Calculated properties

NaCsSe (space group P4/nmm, tetragonal), neutral sodium vacancy (VNa), cell size N$_{atoms}$ = 24
functional: r²SCAN
net spin moment of the cell: 1 μB
largest spin moment on one atom: 0.165 μB

beta-MoMgO$_{4}$, palladium-for-magnesium substitution (PdMg) (site 1 of 2), sublattice concentration 1/4
functional: PBEsol+U
net spin moment of the cell: 2 μB
largest spin moment on one atom: 1.251 μB

Zn$_{2}$SiO$_{4}$-II, nickel-for-zinc substitution (NiZn), sublattice concentration 1/8
functional: r2SCAN+rVV10
net spin moment of the cell: 2 μB
largest spin moment on one atom: 1.666 μB

InAl2NP2 (space group Imm2), neutral Al vacancy, 30-atom cell
functional: r²SCAN
net spin moment of the cell: 1 μB
largest spin moment on one atom: 0.348 μB

MgVO3 (space group Cmcm), Zn substituting for V, 8.33% Zn
functional: PBEsol+U
net spin moment of the cell: 9 μB
largest spin moment on one atom: 1.049 μB

CoIrRu$_{2}$ (space group P-6m2, hexagonal), platinum-for-cobalt substitution (PtCo), 25% Pt doping
functional: r²SCAN
remark: doubtful
net spin moment of the cell: 4.555 μB

chalcopyrite AgAlS2 (space group I-42d), Pb substituting for Al, 1 in 8
functional: r²SCAN
net spin moment of the cell: 0.998 μB
largest spin moment on one atom: 0.129 μB

Ni$_{4}$MgO$_{8}$ (space group R-3m, rhombohedral), phosphorus-for-oxygen substitution (PO) (3-fold site), sublattice concentration 1/16
functional: r²SCAN
remark: not the ground state; doubtful: the moment doesn't fit the electron count, so bands are partly filled on this k-mesh
net spin moment of the cell: 4.366 μB
largest spin moment on one atom: 1.674 μB